Computed values

Crystal  System  Theory  Remark  C 1s core-electron binding energy (CEBE) from the adsorbate-free substrate's vacuum level on a scale anchored to one measured line [eV]
dimerized Si(100) (2×1) with a monolayer of Cl, one on each dimer atom  C atom (in C2H6Ga; bonded to 3 H and Ga; one of 2 alike) of reacted GaMe3 (split into C2H6ClGa (with Cl from the slab, with no bond to the surface) and CH3 (on Si)), coverage 0.85 per nm²  PBEsol ΔSCF on r²SCAN+rVV10 geometries  its lab check passed, but had no case like this; other products may be lower  289.24